crystal & symmetry & system & theory & result \\
\hline
In$_{4}$PAsSb$_{2}$ & Fmm2 & - & LDA & ΔE vs. I$\bar{4}$ order 18.89 meV atom⁻¹ \\
VMoN$_{2}$ & R$\bar{3}$m & at the lattice parameters of ZrMoN$_{2}$ & GGA-PBEsol & mean NN distance 2.192 angstrom; mean bond length between the V site and its 6 nearest neighbours 2.174 angstrom \\